| formula | symmetry | case | functional | remark | result |
|---|---|---|---|---|---|
| rutile titanium dioxide | - | Fe incorporated on the Ti sublattice, charge +2, spin 2, about Cs symmetry, nucleus: O with 1 Fe at 1.76 Å and 2 Ti at 2.08 to 2.18 Å, 1.76 Å from the atom with the most spin, mean of 2 alike | DD-PBE0 on HSE06 geometries | - | isotropic ¹⁷O hyperfine constant A_iso -6.33 MHz; ¹⁷O dipolar hyperfine coupling T (A∥ = a_iso + 2T) -10.7 MHz; ¹⁷O quadrupolar coupling constant C_Q -4.34 MHz; spin density integrated over the atom's Voronoi cell 0.296 electrons |
| baddeleyite-type hafnia | - | Si incorporated on the Hf sublattice complexed with the O self-interstitial, charge +1, spin 1/2, about C1 symmetry, nucleus: O with 1 O at 1.32 Å, 1 Si at 1.83 Å and 1 Hf at 2.68 Å, part of the defect and with the most spin | r2SCAN on HSE06 geometries | in a test radical the isotropic part was over 25% off the all-electron value | isotropic ¹⁷O hyperfine constant A_iso -68.8 MHz; ¹⁷O dipolar hyperfine coupling T (A∥ = a_iso + 2T) -89.2 MHz |
| alpha-quartz SiO2 | P3221 | Se on O's site, charge +1, spin 1/2, about C1 symmetry, nucleus: O with 2 Si at 1.59 to 1.64 Å, 3.0 Å from the atom with the most spin | PBEsol on HSE06 geometries | - | isotropic ¹⁷O hyperfine constant A_iso -0.68 MHz; ¹⁷O dipolar hyperfine coupling T (A∥ = a_iso + 2T) -4.69 MHz; ¹⁷O quadrupolar coupling constant C_Q -5.01 MHz; spin density integrated over the atom's Voronoi cell 0.029 electrons |
| alpha-aluminum oxide | - | C incorporated on the O sublattice, charge +3, spin 1/2, about C1 symmetry, nucleus: O with 4 Al at 1.85 to 2.00 Å, 2.51 Å from the atom with the most spin | PBEsol on HSE06 geometries | - | isotropic ¹⁷O hyperfine constant A_iso -13.7 MHz; ¹⁷O dipolar hyperfine coupling T (A∥ = a_iso + 2T) -6.84 MHz; ¹⁷O quadrupolar coupling constant C_Q 2.61 MHz; spin density integrated over the atom's Voronoi cell 0.043 electrons |
| monoclinic gallium(III) oxide | - | C incorporated on the O sublattice, charge +1, spin 1/2, on the O site with 3 Ga at a mean 1.87 Å, about Cs symmetry, nucleus: O with 3 Ga at 1.84 to 1.96 Å, 3.2 Å from the atom with the most spin, mean of 2 alike | r2SCAN on HSE06 geometries | this charge is never the stable one; in a test radical the isotropic part was over 25% off the all-electron value | isotropic ¹⁷O hyperfine constant A_iso -5.87 MHz; ¹⁷O dipolar hyperfine coupling T (A∥ = a_iso + 2T) -5.00 MHz |
| monoclinic ordered Hf₀.₅Zr₀.₅O₂ | Pc, No. 7 | O vacancy complexed with a Zr vacancy, polar orthorhombic phase, Hf and Zr in alternate (001) planes, charge -3, spin 1/2, on the O site with 1 Hf and 2 Zr at a mean 2.11 Å, about C1 symmetry, nucleus: O with 2 Zr at 2.09 to 2.27 Å and 2 Hf at 2.12 to 2.25 Å, 2.09 Å from the atom with the most spin | HSE06 | - | isotropic ¹⁷O hyperfine constant A_iso -15.3 MHz; ¹⁷O dipolar hyperfine coupling T (A∥ = a_iso + 2T) -2.07 MHz; ¹⁷O quadrupolar coupling constant C_Q -1.29 MHz; EFG asymmetry parameter η 0.41; spin density integrated over the atom's Voronoi cell 0.015 electrons; s-projected spin magnetization within the atom's PAW sphere 0.002 electrons |
| baddeleyite (zirconium dioxide) | - | As incorporated on the Zr sublattice, charge 0, spin 1/2, about C1 symmetry, nucleus: O with 1 As at 1.81 Å and 2 Zr at 2.16 to 2.21 Å, 1.81 Å from the atom with the most spin | PBEsol on HSE06 geometries | this charge is never the stable one | isotropic ¹⁷O hyperfine constant A_iso -37.0 MHz; ¹⁷O dipolar hyperfine coupling T (A∥ = a_iso + 2T) -19.5 MHz; ¹⁷O quadrupolar coupling constant C_Q -5.74 MHz; spin density integrated over the atom's Voronoi cell 0.118 electrons |
| monoclinic InGaZnO₄ (IGZO) | P2/m, No. 10 | Li incorporated on the Zn sublattice complexed with N incorporated on the O sublattice, Ga and Zn ordered in rows, charge +3, spin 1/2, on the O site with 2 Ga and 2 Zn at a mean 1.99 Å, about C1 symmetry, nucleus: O with 1 N at 1.38 Å and 2 Ga at 2.00 to 2.11 Å, 1.38 Å from the atom with the most spin | r2SCAN on HSE06 geometries | in a test radical the isotropic part was over 25% off the all-electron value | isotropic ¹⁷O hyperfine constant A_iso -20.7 MHz; ¹⁷O dipolar hyperfine coupling T (A∥ = a_iso + 2T) -20.4 MHz |
| sinoite (disilicon dinitride oxide) | - | O-on-N antisite complexed with a N vacancy, charge +1, spin 1/2, about C1 symmetry, nucleus: O with 2 Si at 1.62 to 1.65 Å, 3.94 Å from the atom with the most spin | r2SCAN on HSE06 geometries | this charge is never the stable one; in a test radical the isotropic part was over 25% off the all-electron value | isotropic ¹⁷O hyperfine constant A_iso -31.5 MHz; ¹⁷O dipolar hyperfine coupling T (A∥ = a_iso + 2T) -2.95 MHz |
| alpha-quartz germania | - | O vacancy complexed with an O vacancy, charge -1, spin 1/2, about C2 symmetry, nucleus: O with 2 Ge at 1.72 to 1.81 Å, 4.15 Å from the atom with the most spin, mean of 2 alike | HSE06 | - | isotropic ¹⁷O hyperfine constant A_iso -36.6 MHz; ¹⁷O dipolar hyperfine coupling T (A∥ = a_iso + 2T) -8.44 MHz; ¹⁷O quadrupolar coupling constant C_Q -7.04 MHz; EFG asymmetry parameter η 0.66; spin density integrated over the atom's Voronoi cell 0.051 electrons; s-projected spin magnetization within the atom's PAW sphere 0.004 electrons |
| bixbyite indium(III) oxide | Ia3̄, No. 206 | Mg incorporated on the In sublattice complexed with an In vacancy, charge -1, spin 1/2, on the In site with 6 O at a mean 2.18 Å and the In site with 6 O at a mean 2.19 Å, about C1 symmetry, nucleus: O with 1 O at 1.31 Å and 1 In at 2.47 Å, with the most spin | HSE06 | - | isotropic ¹⁷O hyperfine constant A_iso -49.6 MHz; ¹⁷O dipolar hyperfine coupling T (A∥ = a_iso + 2T) -90.3 MHz; spin density integrated over the atom's Voronoi cell 0.518 electrons; s-projected spin magnetization within the atom's PAW sphere 0.009 electrons; N_p↑ − N_p↓ in the atom's PAW sphere 0.431 electrons |
| wurtzite ZnO | P63mc | vacancy of Zn, charge 0, spin 1, about Cs symmetry, nucleus: O with 3 Zn at 2.00 to 2.01 Å, with the most spin, mean of 2 alike | PBEsol on HSE06 geometries | - | isotropic ¹⁷O hyperfine constant A_iso -8.43 MHz; ¹⁷O dipolar hyperfine coupling T (A∥ = a_iso + 2T) -27.2 MHz; ¹⁷O quadrupolar coupling constant C_Q -2.57 MHz; spin density integrated over the atom's Voronoi cell 0.403 electrons |
| cassiterite (tin dioxide) | - | Al incorporated on the Sn sublattice, charge +1, spin 1, about C1 symmetry, nucleus: O with 1 Al at 2.09 Å and 2 Sn at 2.21 to 2.23 Å, with the most spin, mean of 2 alike | HSE06 | - | isotropic ¹⁷O hyperfine constant A_iso -27.0 MHz; ¹⁷O dipolar hyperfine coupling T (A∥ = a_iso + 2T) -65.2 MHz; ¹⁷O quadrupolar coupling constant C_Q -13.3 MHz; EFG asymmetry parameter η 0.09; spin density integrated over the atom's Voronoi cell 0.904 electrons; s-projected spin magnetization within the atom's PAW sphere 0.013 electrons |
| A-lanthana | - | La vacancy, charge -2, spin 1/2, about Cs symmetry, nucleus: O with 4 La at 2.36 to 2.55 Å and 1 O at 2.41 Å, part of the defect, 2.41 Å from the atom with the most spin | HSE06 | this charge is never the stable one; the state is in doubt | isotropic ¹⁷O hyperfine constant A_iso -41.5 MHz; ¹⁷O dipolar hyperfine coupling T (A∥ = a_iso + 2T) -46.5 MHz; ¹⁷O quadrupolar coupling constant C_Q -5.24 MHz; EFG asymmetry parameter η 0.13; spin density integrated over the atom's Voronoi cell 0.287 electrons; s-projected spin magnetization within the atom's PAW sphere 0.007 electrons |